formula; space group; theory; bulk modulus [GPa]; experiment
Sc₅ZrRh₆; Cmmm; PET-OMAD-S (machine-learned potential); 144; -
Ca₂BiF; P2₁/c; DFT-PBEsol; 42; -
Y₃IrO₇; Cmcm; SevenNet-0 (machine-learned potential); 141; -
CaCuAuSiSe₄; C2; PET-OMat-S+D3(BJ) (machine-learned potential); 42; -
SrRhZnIn; R3m; PET-OMAD-S (machine-learned potential); 51; -
CuI₂Br; P2₁/m; DFT-PBEsol; 17; -
TiNb3Mo5; Imm2; PET-MAD-S 1.6 (machine-learned potential); 152; -
KNaTl₂Cl₈; I-4; PET-OMAD-S (machine-learned potential); 14; -
Li₂TiF₆; P-31m; SevenNet-0 (machine-learned potential); 56; -
BaZn₂Ga₅; Immm; PET-MAD-S 1.6 (machine-learned potential); 53; -
CaMg₃Nb₂N₆; P1; DFT-PBEsol; 143; -
chalcopyrite AgGaSe₂; I-42d; PET-MAD-S 1.6+D3(BJ) (machine-learned potential); 56; bulk modulus 65 GPa (chalcopyrite)
La₂PtN₂; I4/mmm; MACE-MPA-0 (machine-learned potential); 93; -
Ni7PtSn8; P-3m1; DFT-PBEsol; 131; -
HfTi₂C; Cmmm; DFT-PBEsol; 137; -
MnRhCoSi; F-43m; MACE-MPA-0 (machine-learned potential); 206; -